| formula | system | theory | remark | E_2OH − E_molecule [eV] |
|---|---|---|---|---|
| one added water molecule (whole or as two hydroxyls) in amorphous In-Ga-Zn oxide (In:Ga:Zn = 3:2:1) | at a site beside a void where it rests at charge 0 as two hydroxyls, with O bonded to Ga at 1.85 Å, In at 2.07 Å, and O bonded to Ga at 1.98 Å, In at 2.22 Å, In at 2.53 Å | hybrid DFT (HSE06) | a learned potential made the glass; not checked against measurements, and a related check on crystals missed; one site in one model | -0.60 |
| one added water molecule (whole or as two hydroxyls) in amorphous In-Ga-Zn oxide (In:Ga:Zn = 1:3:2) | at a site beside a void where it rests at charge 0 as two hydroxyls, with O bonded to Ga at 1.81 Å, Zn at 1.97 Å, and O bonded to Ga at 1.91 Å, Ga at 2.05 Å, Zn at 2.24 Å | DFT (r2SCAN) | a learned potential made the glass; not checked against measurements, and a related check on crystals missed; one site in one model | -0.25 |
| single water molecule incorporated molecularly or as two hydroxyl groups in amorphous InGaZnO4 with a low density of 4.75 g cm⁻³ | at a site beside a void where it rests at charge 0 as two hydroxyls, with O bonded to Zn at 2.08 Å, Zn at 2.13 Å, Zn at 2.16 Å, and O bonded to Zn at 1.99 Å, In at 2.12 Å | DFT (r2SCAN) | a learned potential made the glass; not checked against measurements, and a related check on crystals missed; one site in one model | -0.92 |
| one added water molecule (whole or as two hydroxyls) in amorphous Ga-Zn oxide (Ga:Zn = 1:5) | at a site beside a void where it rests at charge 0 as two hydroxyls, with O bonded to Ga at 1.83 Å, Zn at 1.89 Å, and O bonded to Zn at 1.97 Å, Zn at 2.07 Å | DD-PBE0 | a learned potential made the glass; not checked against measurements, and a related check on crystals missed; one site in one model; includes a lasting rearrangement of the glass | -0.06 |
| one added water molecule (whole or as two hydroxyls) in amorphous In-Ga oxide (In:Ga = 1:1) | at a site beside a void where it rests at charge 0 as two hydroxyls, with O bonded to Ga at 1.86 Å, In at 2.05 Å, and O bonded to In at 2.12 Å, In at 2.17 Å | HSE06 (relaxed in HSE06) | a learned potential made the glass; not checked against measurements, and a related check on crystals missed; one site in one model; includes a lasting rearrangement of the glass | -0.56 |
| one added water molecule (whole or as two hydroxyls) in amorphous In-Zn oxide (In:Zn = 1:3) | at a site beside a void where it rests at charge 0 as two hydroxyls, with O bonded to Zn at 1.96 Å, Zn at 2.08 Å, Zn at 2.48 Å, and O bonded to Zn at 2.07 Å, In at 2.16 Å, Zn at 2.37 Å | hybrid DFT (HSE06) | a learned potential made the glass; not checked against measurements, and a related check on crystals missed; one site in one model | -0.58 |
| one added water molecule (whole or as two hydroxyls) in amorphous In-Ga-Zn oxide (In:Ga:Zn = 1:1:2) | at a site beside a void where it rests at charge 0 as two hydroxyls, with O bonded to Ga at 1.86 Å, In at 2.21 Å, and O bonded to Zn at 1.96 Å, Zn at 2.11 Å, In at 2.22 Å | HISS | a learned potential made the glass; not checked against measurements, and a related check on crystals missed; one site in one model | -1.07 |
| one added water molecule (whole or as two hydroxyls) in amorphous In-Ga oxide (In:Ga = 3:1) | at a site beside a void where it rests at charge 0 as two hydroxyls, with O bonded to In at 2.15 Å, In at 2.24 Å, In at 2.39 Å, and O bonded to In at 2.24 Å, In at 2.27 Å | DFT (r2SCAN) | a learned potential made the glass; not checked against measurements, and a related check on crystals missed; one site in one model | -0.41 |
| interstitial H2O (molecular or as 2 OH) in a-In-Ga-Zn-O with In:Ga:Zn = 3:1:1 | at a site beside a void where it rests at charge 0 as two hydroxyls, with O bonded to In at 2.15 Å, In at 2.18 Å, Zn at 2.24 Å, and O bonded to In at 2.12 Å, In at 2.29 Å | hybrid DFT (HSE06) | a learned potential made the glass; not checked against measurements, and a related check on crystals missed; one site in one model | -0.49 |
| interstitial H2O (molecular or as 2 OH) in a-In-Ga-Zn-O with In:Ga:Zn = 1:4:1 | at a site beside a void where it rests at charge 0 as two hydroxyls, with O bonded to In at 2.10 Å, In at 2.20 Å, and O bonded to Zn at 1.97 Å, In at 2.16 Å | DFT (r2SCAN) | a learned potential made the glass; not checked against measurements, and a related check on crystals missed; one site in one model | -0.41 |
| one added water molecule (whole or as two hydroxyls) in amorphous In-Zn oxide (In:Zn = 5:1) | at a site beside a void where it rests at charge 0 as two hydroxyls, with O bonded to In at 2.17 Å, In at 2.30 Å, In at 2.34 Å, and O bonded to In at 2.17 Å, In at 2.32 Å, In at 2.58 Å | hybrid DFT (HSE06) | a learned potential made the glass; not checked against measurements, and a related check on crystals missed; one site in one model | -0.31 |
| one H2O inserted into the amorphous In2O3 network as either an intact molecule or a pair of hydroxyls | at a site beside a void where it rests at charge 0 as two hydroxyls, with O bonded to In at 2.20 Å, In at 2.23 Å, and O bonded to In at 2.20 Å, In at 2.35 Å, In at 2.42 Å | HISS | a learned potential made the glass; not checked against measurements, and a related check on crystals missed; one site in one model | -0.60 |
| one added water molecule (whole or as two hydroxyls) in amorphous In-Ga-Zn oxide (In:Ga:Zn = 10:1:1) | at a site beside a void where it rests at charge 0 as two hydroxyls, with O bonded to In at 2.15 Å, In at 2.17 Å, and O bonded to In at 2.22 Å, In at 2.23 Å, In at 2.25 Å | HSE06 (relaxed in HSE06) | a learned potential made the glass; not checked against measurements, and a related check on crystals missed; one site in one model | -1.24 |
| one added water molecule (whole or as two hydroxyls) in amorphous In-Ga-Zn oxide (In:Ga:Zn = 5:1:3) | at a site beside a void where it rests at charge 0 as two hydroxyls, with O bonded to Zn at 1.93 Å, In at 2.14 Å, and O bonded to In at 2.18 Å, Zn at 2.22 Å, In at 2.25 Å | hybrid DFT (HSE06) | a learned potential made the glass; not checked against measurements, and a related check on crystals missed; one site in one model | -0.36 |
| interstitial H2O (molecular or as 2 OH) in a-In-Ga-Zn-O with In:Ga:Zn = 2:3:1 | at a site beside a void where it rests at charge 0 as two hydroxyls, with O bonded to In at 2.09 Å, In at 2.21 Å, and O bonded to Zn at 1.94 Å, In at 2.14 Å | HSE06 (relaxed in HSE06) | a learned potential made the glass; not checked against measurements, and a related check on crystals missed; one site in one model | -0.53 |
| one H2O inserted into the amorphous Ga2O3 network as either an intact molecule or a pair of hydroxyls | at a site beside a void where it rests at charge 0 as two hydroxyls, with O bonded to Ga at 1.90 Å, Ga at 1.92 Å, and O bonded to Ga at 1.87 Å, Ga at 2.25 Å | HSE06 (relaxed in HSE06) | a learned potential made the glass; not checked against measurements, and a related check on crystals missed; one site in one model | -0.27 |